Calculated properties

According to r2SCAN meta-GGA, tristrontium tungstate (Sr3WO6) (C2/m) has a conduction-band density-of-states effective mass of 1.2 m0, a CB effective density of states at room temperature of 3.5e+19 cm⁻³, an energy of the next conduction band above the lowest one of 0.62 eV, a hole effective mass of 3.0 m0, a hole DOS effective mass of 2.9 m0 and a VB effective density of states at room temperature of 1.2e+20 cm⁻³. At the r2SCAN meta-GGA level, Na4Ga3Ge3O12I (P-43n) shows a conduction-band density-of-states effective mass of 0.42 m0, a CB effective density of states at room temperature of 6.9e+18 cm⁻³, an energy of the next conduction band above the lowest one of 1.70 eV, a hole DOS effective mass of 39 m0, a VB effective density of states at room temperature of 6.1e+21 cm⁻³ and an energy spacing of the two uppermost valence bands of 0.00 eV. At the r²SCAN+rVV10 level, BaSn3Te4 (Cmmm) shows a conduction-band density-of-states effective mass of 0.21 m0, a CB effective density of states at room temperature of 2.5e+18 cm⁻³, an energy of the next conduction band above the lowest one of 0.02 eV, a hole effective mass of 0.086 m0, a hole DOS effective mass of 0.086 m0 and a VB effective density of states at room temperature of 6.3e+17 cm⁻³. According to r²SCAN+U, CoMn2O4 (I41/amd) has a conduction-band density-of-states effective mass of 1.9 m0, a CB effective density of states at room temperature of 6.5e+19 cm⁻³, a spacing of the two lowest conduction bands in the spin channel of the CBM of 0.06 eV, a hole effective mass of 3.6 m0, a hole DOS effective mass of 7.8 m0 and a VB effective density of states at room temperature of 5.5e+20 cm⁻³. At the r2SCAN meta-GGA level, ScVO2(SeO3)2 (P21/c) shows a conduction-band density-of-states effective mass of 15 m0, a CB effective density of states at room temperature of 1.4e+21 cm⁻³, an energy of the next conduction band above the lowest one of 0.00 eV, a hole effective mass of 3.0 m0, a hole DOS effective mass of 3.1 m0 and a VB effective density of states at room temperature of 1.4e+20 cm⁻³. According to r²SCAN+rVV10, Eu2GeSe4 (P21/m) has a conduction-band density-of-states effective mass of 0.87 m0, a CB effective density of states at room temperature of 2e+19 cm⁻³, a spacing of the two lowest conduction bands in the spin channel of the CBM of 0.00 eV, an energy of the opposite-spin conduction band minimum above the CBM of 0.04 eV, a hole DOS effective mass of 14 m0 and a VB effective density of states at room temperature of 1.3e+21 cm⁻³. According to r2SCAN meta-GGA, Rb2NaInO3 (Cmme) has a conduction-band density-of-states effective mass of 0.35 m0, a CB effective density of states at room temperature of 5.2e+18 cm⁻³, an energy of the next conduction band above the lowest one of 2.61 eV, a hole effective mass of 4.5 m0, a hole DOS effective mass of 6.4 m0 and a VB effective density of states at room temperature of 4.1e+20 cm⁻³. According to r²SCAN+rVV10, BiAsSe3 (P21/m) has a conduction-band density-of-states effective mass of 0.48 m0, a CB effective density of states at room temperature of 8.2e+18 cm⁻³, an energy of the next conduction band above the lowest one of 0.43 eV, a hole effective mass of 0.36 m0, a hole DOS effective mass of 0.58 m0 and a VB effective density of states at room temperature of 1.1e+19 cm⁻³. According to r²SCAN+rVV10, C14H15N5S2 (P-1) has a conduction-band density-of-states effective mass of 6.2 m0, a CB effective density of states at room temperature of 3.9e+20 cm⁻³, an energy of the next conduction band above the lowest one of 0.09 eV, a hole effective mass of 26 m0, a hole DOS effective mass of 14 m0 and a VB effective density of states at room temperature of 1.4e+21 cm⁻³. At the r²SCAN+U level, cerium(III) vanadium(III) oxide (CeVO3) (P21/c) shows a conduction-band density-of-states effective mass of 7.9 m0, a CB effective density of states at room temperature of 5.6e+20 cm⁻³, a spacing of the two lowest conduction bands in the spin channel of the CBM of 0.00 eV, an energy of the opposite-spin conduction band minimum above the CBM of 0.03 eV, a hole effective mass of 30 m0 and a hole DOS effective mass of 10 m0. According to r²SCAN+rVV10, TeS (P212121) has a conduction-band density-of-states effective mass of 3.0 m0, a CB effective density of states at room temperature of 1.3e+20 cm⁻³, an energy of the next conduction band above the lowest one of 0.00 eV, a hole effective mass of 0.98 m0, a hole DOS effective mass of 1.8 m0 and a VB effective density of states at room temperature of 6e+19 cm⁻³. At the r²SCAN+rVV10 level, germanium(II) bromide (GeBr2) (P21/c) shows a conduction-band density-of-states effective mass of 0.61 m0, a CB effective density of states at room temperature of 1.2e+19 cm⁻³, an energy of the next conduction band above the lowest one of 0.20 eV, a hole effective mass of 2.6 m0, a hole DOS effective mass of 4.3 m0 and a VB effective density of states at room temperature of 2.3e+20 cm⁻³. According to r²SCAN+rVV10, Cs2AuVS4 (Fddd) has a conduction-band density-of-states effective mass of 3.3 m0, a CB effective density of states at room temperature of 1.5e+20 cm⁻³, an energy of the next conduction band above the lowest one of 0.01 eV, a hole effective mass of 1.6 m0, a hole DOS effective mass of 2.6 m0 and a VB effective density of states at room temperature of 1e+20 cm⁻³. According to r2SCAN meta-GGA, Cs2W3O9(TeO3) (P63) has a conduction-band density-of-states effective mass of 9.3 m0, a CB effective density of states at room temperature of 7.2e+20 cm⁻³, an energy of the next conduction band above the lowest one of 0.00 eV, a hole effective mass of 8.5 m0, a hole DOS effective mass of 11 m0 and a VB effective density of states at room temperature of 8.9e+20 cm⁻³. At the r²SCAN+rVV10 level, Rb3Sm2HoTe6 (C2/m) shows a conduction-band density-of-states effective mass of 1.3 m0, a CB effective density of states at room temperature of 3.8e+19 cm⁻³, an energy of the next conduction band above the lowest one of 0.22 eV, a hole effective mass of 0.53 m0, a hole DOS effective mass of 1.0 m0 and a VB effective density of states at room temperature of 2.7e+19 cm⁻³. At the r²SCAN+U level, cubic double perovskite Sr2CrSbO6 shows a conduction-band density-of-states effective mass of 0.58 m0, a CB effective density of states at room temperature of 1.1e+19 cm⁻³, a spacing of the two lowest conduction bands in the spin channel of the CBM of 0.43 eV, a hole effective mass of 2.5 m0, a hole DOS effective mass of 3.8 m0 and a VB effective density of states at room temperature of 1.9e+20 cm⁻³. According to r2SCAN meta-GGA, Ba2BiO4 (C2) has a conduction-band density-of-states effective mass of 1.4 m0, a CB effective density of states at room temperature of 4.3e+19 cm⁻³, an energy of the next conduction band above the lowest one of 0.02 eV, a hole effective mass of 0.85 m0, a hole DOS effective mass of 2.0 m0 and a VB effective density of states at room temperature of 7e+19 cm⁻³. At the r²SCAN+rVV10 level, NaLaIn2Br6 (R3) shows a conduction-band density-of-states effective mass of 18 m0, a CB effective density of states at room temperature of 1.9e+21 cm⁻³, an energy of the next conduction band above the lowest one of 0.05 eV, a hole effective mass of 4.6 m0, a hole DOS effective mass of 7.4 m0 and a VB effective density of states at room temperature of 5.1e+20 cm⁻³. According to r2SCAN meta-GGA, K2F3 (Imma) has a conduction-band density-of-states effective mass of 11 m0, a CB effective density of states at room temperature of 8.6e+20 cm⁻³, a spacing of the two lowest conduction bands in the spin channel of the CBM of 0.00 eV, a hole effective mass of 4.8 m0, a hole DOS effective mass of 14 m0 and a VB effective density of states at room temperature of 1.4e+21 cm⁻³. At the r²SCAN+rVV10 level, C19H13ClO2 (P21) shows a conduction-band density-of-states effective mass of 11 m0, a CB effective density of states at room temperature of 8.6e+20 cm⁻³, an energy of the next conduction band above the lowest one of 0.00 eV, a hole effective mass of 5.8 m0, a hole DOS effective mass of 8.1 m0 and a VB effective density of states at room temperature of 5.8e+20 cm⁻³. According to r²SCAN+rVV10, K3VS4 (Pnma) has a conduction-band density-of-states effective mass of 3.1 m0, a CB effective density of states at room temperature of 1.4e+20 cm⁻³, an energy of the next conduction band above the lowest one of 0.00 eV, a hole effective mass of 2.3 m0, a hole DOS effective mass of 2.1 m0 and a VB effective density of states at room temperature of 7.7e+19 cm⁻³. At the r2SCAN meta-GGA level, potassium orthostannate (K4SnO4) (P-1) shows a conduction-band density-of-states effective mass of 0.47 m0, a CB effective density of states at room temperature of 8.2e+18 cm⁻³, an energy of the next conduction band above the lowest one of 1.60 eV, a hole effective mass of 11 m0, a hole DOS effective mass of 9.8 m0 and a VB effective density of states at room temperature of 7.7e+20 cm⁻³. At the r2SCAN meta-GGA level, NaTaS3 (C2/c) shows a conduction-band density-of-states effective mass of 5.5 m0, a CB effective density of states at room temperature of 3.2e+20 cm⁻³, an energy of the next conduction band above the lowest one of 0.00 eV, a hole effective mass of 1.2 m0, a hole DOS effective mass of 4.8 m0 and a VB effective density of states at room temperature of 2.6e+20 cm⁻³. At the r²SCAN+U level, Na2CoFeF8 (Cmmm) shows a conduction-band density-of-states effective mass of 20 m0, a CB effective density of states at room temperature of 2.3e+21 cm⁻³, a spacing of the two lowest conduction bands in the spin channel of the CBM of 0.18 eV, an energy of the opposite-spin conduction band minimum above the CBM of 1.32 eV, a hole effective mass of 4.8 m0 and a hole DOS effective mass of 6.7 m0. At the r2SCAN meta-GGA level, TlBaVO4 (Pnma) shows a conduction-band density-of-states effective mass of 4.2 m0, a CB effective density of states at room temperature of 2.2e+20 cm⁻³, an energy of the next conduction band above the lowest one of 0.00 eV, a hole effective mass of 1.6 m0, a hole DOS effective mass of 2.6 m0 and a VB effective density of states at room temperature of 1.1e+20 cm⁻³. At the r²SCAN+rVV10 level, Rb2ZnSnSe4 (I-42m) shows a conduction-band density-of-states effective mass of 0.99 m0, a CB effective density of states at room temperature of 2.5e+19 cm⁻³, an energy of the next conduction band above the lowest one of 1.54 eV, a hole effective mass of 1.1 m0, a hole DOS effective mass of 2.8 m0 and a VB effective density of states at room temperature of 1.2e+20 cm⁻³. At the r2SCAN meta-GGA level, Li2CeScSe4 (P2/m) shows a conduction-band density-of-states effective mass of 0.65 m0, a CB effective density of states at room temperature of 1.3e+19 cm⁻³, a spacing of the two lowest conduction bands in the spin channel of the CBM of 0.11 eV, an energy of the opposite-spin conduction band minimum above the CBM of 0.07 eV, a hole effective mass of 36 m0 and a hole DOS effective mass of 13 m0. According to r2SCAN meta-GGA, LaZnAl11O19 (P63mc) has a conduction-band density-of-states effective mass of 30 m0, a CB effective density of states at room temperature of 4e+21 cm⁻³, an energy of the next conduction band above the lowest one of 0.00 eV, a hole effective mass of 5.3 m0, a hole DOS effective mass of 10 m0 and a VB effective density of states at room temperature of 7.9e+20 cm⁻³. At the r2SCAN meta-GGA level, Rb2LaNpO6 (Fm-3m) shows a conduction-band density-of-states effective mass of 48 m0, a CB effective density of states at room temperature of 8.3e+21 cm⁻³, an energy of the next conduction band above the lowest one of 0.82 eV, a hole effective mass of 1.7 m0, a hole DOS effective mass of 4.8 m0 and a VB effective density of states at room temperature of 2.6e+20 cm⁻³. At the r²SCAN+U level, HgCoPuO6 (P-31c) shows a conduction-band density-of-states effective mass of 5.2 m0, a CB effective density of states at room temperature of 3e+20 cm⁻³, a spacing of the two lowest conduction bands in the spin channel of the CBM of 0.09 eV, a hole effective mass of 1.9 m0, a hole DOS effective mass of 3.3 m0 and a VB effective density of states at room temperature of 1.5e+20 cm⁻³. At the r2SCAN meta-GGA level, NaPuS2 (R-3m) shows a conduction-band density-of-states effective mass of 14 m0, a CB effective density of states at room temperature of 1.3e+21 cm⁻³, a spacing of the two lowest conduction bands in the spin channel of the CBM of 0.05 eV, an energy of the opposite-spin conduction band minimum above the CBM of 1.16 eV, a hole effective mass of 0.69 m0 and a hole DOS effective mass of 0.66 m0. At the r2SCAN meta-GGA level, Gd2ZnO4 (C2/m) shows a conduction-band density-of-states effective mass of 0.55 m0, a CB effective density of states at room temperature of 1e+19 cm⁻³, a spacing of the two lowest conduction bands in the spin channel of the CBM of 0.76 eV, a hole effective mass of 2.7 m0, a hole DOS effective mass of 4.0 m0 and a VB effective density of states at room temperature of 2e+20 cm⁻³.